DFT results

compound & symmetry & case & method & remark & ⁸⁹Y isotropic hyperfine coupling constant [MHz] & ⁸⁹Y uniaxial hyperfine constant (A∥ − a$_{iso}$)/2 [MHz] \\
\hline
cubic yttrium sesquioxide & Ia$\bar{3}$, cubic & chlorine atom occupying an oxygen lattice site, charge -1, spin 1, about C1 symmetry, nucleus: Y with 6 O at 2.23 to 2.37 Å, 3.53 Å from the atom with the most spin, mean of 2 alike & r2SCAN on HSE06 geometries & hardly checked against measurements for such a metal; the orbital term is left out, and may be large; the isotropic part lacks core polarization & -11.1 & -1.74 \\